{"compound": "2H-aluminum nitride", "system": "N–N complex (Nᵢ–Nᵢ), charge +2, Cs symmetry, local vibrational mode: the highest of 4, shared by the defect's N and N", "method": "r²SCAN", "change in harmonic vibrational wavenumber upon ¹⁵N labeling of both ¹⁴N atoms in the defect [cm⁻¹]": -45.9, "¹⁴N → ¹⁵N isotope shift of the harmonic frequency for an N atom 1.34 Å from the defect N atom [cm⁻¹]": -1.7}
{"compound": "HfZrO4", "space_group": "Pc", "system": "interstitial O next to interstitial O, polar orthorhombic phase, Hf and Zr in alternate (001) planes, charge 0, at a 3-fold site of O, C1 symmetry, local vibrational mode: the highest of 2, mainly a stretch of O-O", "method": "r²SCAN", "remark": "its lab check passed, but had no case like this; the structure may be metastable in r2SCAN", "¹⁶O → ¹⁸O isotope shift of the harmonic frequency (both defect O atoms substituted) [cm⁻¹]": -21.4, "Δω_harm (¹⁶O → ¹⁸O, one O at 1.45 Å from the defect O) [cm⁻¹]": -29.6}
{"compound": "rutile GeO2", "space_group": "P42/mnm", "system": "N on O's site next to N on O's site, charge -1, C1 symmetry, local vibrational mode: the 2nd highest of 2, mainly a stretch of Ge-N", "method": "r²SCAN", "remark": "its lab check passed, but had no case like this; may lie within the host's longitudinal optical band", "change in harmonic vibrational wavenumber upon ¹⁵N labeling of both ¹⁴N atoms in the defect [cm⁻¹]": -19.5, "¹⁶O → ¹⁸O isotope shift of the harmonic frequency for a nearby O atom [cm⁻¹]": -7.6}
{"compound": "cubic scandium oxide", "system": "N dopant on an O site, charge +2, C1 symmetry, local vibrational mode: the only one, mainly a stretch of O-N", "method": "r²SCAN", "remark": "its lab check passed, but had no case like this", "Δω_harm (¹⁴N → ¹⁵N at the defect N) [cm⁻¹]": -18.9, "Δω_harm (¹⁶O → ¹⁸O at an O site 1.38 Å from the defect N) [cm⁻¹]": -26.0}
{"compound": "diamond-cubic germanium", "space_group": "Fd3̄m", "system": "N–C complex (N_Ge–C_Ge), at the measured lattice, charge -3, C1 symmetry, local vibrational mode: the 5th highest of 5", "method": "r²SCAN", "Δω_harm (¹⁴N → ¹⁵N at the defect N) [cm⁻¹]": -5.1, "Δω_harm (¹²C→¹³C at defect C) [cm⁻¹]": -1.1}
{"compound": "zinc blende gallium arsenide", "system": "O–N complex (O_As–N_As), charge +1, Cs symmetry, local vibrational mode: the 4th highest of 6, shared by the defect's N and O", "method": "r²SCAN", "Δω_harm (¹⁴N → ¹⁵N at the defect N) [cm⁻¹]": -10.4, "ν_harm(¹⁸O) − ν_harm(¹⁶O) for isotopic substitution of the defect O [cm⁻¹]": -16.5}
{"compound": "4H-SiC", "space_group": "P63mc", "system": "B on Si's site next to Be on Si's site, 4H polytype, charge -1, C1 symmetry, local vibrational mode: the highest of 3, mainly a stretch of C-B", "method": "r²SCAN", "remark": "may lie within the host's longitudinal optical band", "¹¹B→¹⁰B isotope shift of the harmonic frequency for the defect's B atom [cm⁻¹]": 21.8}
{"compound": "2H-molybdenum disulfide", "system": "N–Cl complex (N_S–Cl_S), 2H polytype, at the measured lattice, charge 0, C3v symmetry, local vibrational mode: the 3rd highest of 3, mostly of atoms other than the defect's N, in a phonon gap", "method": "r²SCAN", "remark": "its lab check passed, but had no case like this", "Δω_harm (¹⁴N → ¹⁵N at the defect N) [cm⁻¹]": -0.3}